compound, symmetry, system, method, remark, result
Pt₃Si, "P2₁/m, no. 11", -, r²SCAN, -, elastic constant C44 81.8 GPa; elastic constant C55 33.0 GPa; elastic constant C66 69.8 GPa; elastic constant C15 3.8 GPa; elastic constant C25 7.1 GPa; elastic constant C35 3.2 GPa
Ti₄Ni₃Ru, "P4/mmm, no. 123", -, r²SCAN, -, d ln μ/d ln V of the magnetic moment μ 2.03; inverse volume compressibility 181 GPa
AgZn₈Ga₂, "C2/m, no. 12", -, r²SCAN, -, shear modulus G 22.6 GPa; modulus of elasticity 61.8 GPa; Poisson's ratio ν 0.37; density 7.59 g/cm3; inverse volume compressibility 73.2 GPa; universal anisotropy index A^U 3.9
Er₂FeSi₂, "C2/m, no. 12", -, r²SCAN, "metallic, and in good metals electrons carry most of the heat", Pugh's ratio B/G 1.38; longitudinal wave speed cL 4.98 km s⁻¹; transverse acoustic velocity 3.02 km s⁻¹; average sound velocity 3.34 km s⁻¹; θD 375 K; theoretical minimum κL 0.87 W/m·K
Cu₃Ag, "P1̄, no. 2", -, r²SCAN, -, copper 3d density of states at the Fermi energy per eV per copper atom 0.090; silver 4d density of states at the Fermi energy per eV per silver atom 0.050
BaCu3Ga2, Cmcm, -, r²SCAN, -, perceptual lightness L* 78; a* coordinate in CIELAB color space 2; CIELAB b* 3; C* 4
ScNi₃Al₂, "P6/mmm, no. 191", -, r²SCAN, -, perceptual lightness L* 77; a* coordinate in CIELAB color space -1; CIELAB b* 12; C* 12
γ''-NbNi₃, -, -, r²SCAN, -, σ_abs/V for a small spherical nanoparticle in water at λ = 400–700 nm 7.1 μm²/μm³; σ_abs/V for a small spherical nanoparticle in water at λ = 700–1350 nm 2.8 μm²/μm³
CsCl-type MgRh, "Pm3̄m, no. 221", -, r²SCAN, -, σ_abs/V for a small spherical nanoparticle in water at λ = 400–700 nm 27 μm²/μm³; σ_abs/V for a small spherical nanoparticle in water at λ = 700–1350 nm 5.1 μm²/μm³
C₁₂H₉BrO, "Cc, no. 9", -, r2SCAN + spin-orbit coupling, -, valence-band spin splitting 0.00 meV; conduction-band spin splitting 0.00 meV
Ag2HgSnBr6, R3, -, r2SCAN+rVV10, -, "per-atom electron population of the occupied Ag(4d) states 9.9; silver 4d band centre (filled states only, valence band top at zero) -2.49 eV; per-atom electron population of the occupied Hg(5d) states 10; mercury 5d band centre (filled states only, valence band top at zero) -6.52 eV; per-atom electron population of the occupied Sn(5s) states 1.9; tin 5s band centre (filled states only, valence band top at zero) -5.26 eV"
Y5Ga2Ge, I4/mcm, -, r²SCAN, -, per-atom electron population of the occupied Y(4d) states 2.0; barycentre of the filled part of the Y 4d band referenced to the Fermi energy -1.68 eV; per-atom electron population of the occupied Ga(4s) states 1.1; barycentre of the filled part of the Ga 4s band referenced to the Fermi energy -6.43 eV; per-atom electron population of the occupied Ga(4p) states 2.5; barycentre of the filled part of the Ga 4p band referenced to the Fermi energy -1.81 eV
Sc₃ZrSn₂C₂, "P3m1, no. 156", Mössbauer signal from 119Sn nuclei, r²SCAN, -, mean isomer shift δ with respect to CaSnO₃ or SnO₂ 2.19 mm/s
Co3N, P6322, -, r²SCAN, -, d ln μ/d ln V of the magnetic moment μ 1.43; inverse volume compressibility 202 GPa
Mg3Ir3Ga2B, P-62m, 193Ir Mössbauer spectrum, r²SCAN, -, "δIS (Ir, rel. to Ir metal) -0.49 mm/s"
BaRuZn₂In, "P4/mmm, no. 123", -, r²SCAN, -, reflectance at 450 nm 30 %; reflectance at 550 nm 37 %; reflectance at 633 nm 38 %; reflectance at 650 nm 37 %
YBi₃Ru₄O₁₄, "R3̄m, no. 166", -, r²SCAN, -, maximum ρλ over the transport axes 47.6 ×10⁻¹⁶ Ω m²; spin polarisation of the current -3 %
C₁₆H₄N₂S₂F₆, "P1̄, no. 2", -, r2SCAN+rVV10, -, electron DOS effective mass 8.3 m_e; effective density of states in the conduction band at 300 K 6e+20 per cm³; spacing of the two lowest CBs 0.73 eV; hole eff. mass 9.7 m_e; hole DOS effective mass 10 m_e; 300 K effective density of valence-band states NV 8.2e+20 per cm³
ordered BaPd₂As₁.₅P₀.₅, "P4̄m2, no. 115", -, r²SCAN, -, formation energy -0.83 eV/atom
La₃Pd₄Ge₂, "C2/m, no. 12", -, r²SCAN, -, bare Drude plasma energy 2.82 eV; lowest principal unscreened plasma frequency 1.68 eV; lowest plasmon excitation energy 11.07 eV; plasmonic quality factor −ε1/ε2 at 633 nm 0.38; solar absorptance at zero transmittance 44 %; light transmittance τv of a 10 nm layer 38 %
Nb₂WSeS₅, "Cm, no. 8", -, r2SCAN+rVV10, -, shear modulus G 33.5 GPa; modulus of elasticity 83.1 GPa; Poisson's ratio ν 0.24; density 5.77 g/cm3; inverse volume compressibility 39.6 GPa; universal anisotropy index A^U 5.9
ScNi₂Al, "P6₃/mmc, no. 194", -, r²SCAN, -, bare Drude plasma energy 3.92 eV; lowest principal unscreened plasma frequency 3.22 eV; lowest plasmon excitation energy 6.56 eV; solar absorptance at zero transmittance 46 %; light transmittance τv of a 10 nm layer 30 %; width of the hyperbolic frequency range 0.11 eV
La₂Rh₄InGe₃, "P4̄m2, no. 115", -, r²SCAN, -, reflectance at 450 nm 47 %; reflectance at 550 nm 51 %; reflectance at 633 nm 49 %; reflectance at 650 nm 50 %
Fe₅SiB₂, "I4/mcm, no. 140", -, r²SCAN, -, iron 3d density of states at the Fermi energy per eV per iron atom 0.67; silicon 3p density of states at the Fermi energy per eV per silicon atom 0.15; boron 2p density of states at the Fermi energy per eV per boron atom 0.19